Crystal	Space group	System	Theory	Result	expt.
alpha-LiIO₃	-	pressure: 10 GPa	HSE06+BSE	binding energy E_bind of the lowest momentum-direct exciton 0.532 eV; lowest dipole-allowed exciton energy 4.210 eV; index of refraction n at a wavelength of 589 nm accounting for electron-hole attraction 2.308	LiIO3 (hexagonal, P63) at ambient pressure: refractive index 1.883 (at 633 nm)
TiAs₂O₆F₂	#164	in the HfAs₂O₆F₂ lattice	HSE06+BSE	binding energy E_bind of the lowest momentum-direct exciton 1.267 eV; index of refraction n at a wavelength of 589 nm accounting for electron-hole attraction 1.942	-
Zr₃SiO₈	#121	-	HSE06+BSE	binding energy E_bind of the lowest momentum-direct exciton 0.736 eV; lowest dipole-allowed exciton energy 5.385 eV; index of refraction n at a wavelength of 589 nm accounting for electron-hole attraction 2.197	-
Ra2YAsO6	Fm-3m	-	HSE06+BSE	binding energy E_bind of the lowest momentum-direct exciton 0.784 eV; index of refraction n at a wavelength of 589 nm accounting for electron-hole attraction 2.095	-